Simulation summary

PBEsol run on Al3Li in amorphous form, melt-quenched (remark: a learned potential made the glass) finished: typical nearest Li–Li distance = 2.84 Å, typical nearest-neighbor distance d_NN from Li sites to Al atoms = 2.73 Å, typical nearest Al–Al distance = 2.68 Å